Calculations on the (110) surface plane of Ta<sub>3</sub>Mo<sub>2</sub>Fe (No. 123) (8.9 Å thin film) with LDA (remark: doubtful: it includes the strain energy of another functional's geometry) yield a γ<sub>surf</sub> of 3.16 J/m2.
Calculations on the (110) surface of Ta2Pd3 (I4/mmm) (7.9 Å film) with SevenNet-l3i5 (machine-learned potential) yield a γ<sub>surf</sub> of 1.56 J/m2.
With PBEsol, we obtain for the (110) surface plane of L10 CoNi (No. 123) (6.9 Å thin film) a γ<sub>surf</sub> of 2.80 J/m2.
With r²SCAN, we obtain for the (11-20) surface plane of Al<sub>5</sub>P<sub>2</sub>Sb<sub>3</sub> (No. 160) (8.3 Å thin film) a γ<sub>surf</sub> of 0.61 J/m2.
With PET-OMAD-S (machine-learned potential), we obtain for the (100) surface plane of CdHg<sub>2</sub>Zn<sub>2</sub>Te<sub>5</sub> (No. 5) (10.0 Å thin film) a γ<sub>surf</sub> of 0.44 J/m2.
Calculations on the (10-10) surface plane of AuBi<sub>2</sub>Sb (No. 166) (6.2 Å thin film) with HISS (remark: doubtful: it includes the strain energy of another functional's geometry) yield a γ<sub>surf</sub> of 0.34 J/m2.
Calculations on the (10-11) surface plane of Ir<sub>3</sub>Cu<sub>2</sub> (No. 166) (9.2 Å thin film) with BEEF-vdW (remark: doubtful: it includes the strain energy of another functional's geometry) yield a γ<sub>surf</sub> of 2.40 J/m2.
Calculations on the (010) surface of SrAu2SiSe4 (I222) (19.3 Å film) with r²SCAN yield a γ<sub>surf</sub> of 0.38 J/m2.
Calculations on the (010) surface of Ti2Mo3Si4 (P21/c) (13.2 Å film) with r2SCAN+SOC (remark: doubtful: it includes the strain energy of another functional's geometry) yield a γ<sub>surf</sub> of 2.25 J/m2.
With HSE06, we obtain for the (10-10) surface of V6Au (R-3) (6.4 Å film) (remark: doubtful: it includes the strain energy of another functional's geometry) a γ<sub>surf</sub> of 2.50 J/m2.
Calculations on the (001) surface plane of AgBO<sub>2</sub> (No. 15) (11.4 Å thin film) with HSE06 yield a γ<sub>surf</sub> of 0.54 J/m2.
Calculations on the (100) surface plane of WRh (No. 51) (13.2 Å thin film) with PET-MAD-S 1.6 (machine-learned potential) yield a γ<sub>surf</sub> of 2.79 J/m2.
Calculations on the (11-20) surface plane of Hf<sub>4</sub>ZnAlN<sub>2</sub> (No. 187) (8.0 Å thin film) with MS0 (remark: doubtful: it includes the strain energy of another functional's geometry) yield a γ<sub>surf</sub> of 2.05 J/m2.
With r²SCAN, we obtain for the (010) surface of Nb5Mo (Cmmm) (13.7 Å film) (remark: doubtful: it includes the strain energy of another functional's geometry) a γ<sub>surf</sub> of 2.25 J/m2.
Calculations on the (010) surface plane of Ge<sub>2</sub>Si<sub>2</sub>C (No. 8) (7.2 Å thin film) with HSE06 (remark: doubtful: it includes the strain energy of another functional's geometry) yield a γ<sub>surf</sub> of 1.34 J/m2.
Calculations on the (11-20) surface of WTiSiC3 (P3m1) (7.9 Å film) with r²SCAN yield a γ<sub>surf</sub> of 1.99 J/m2.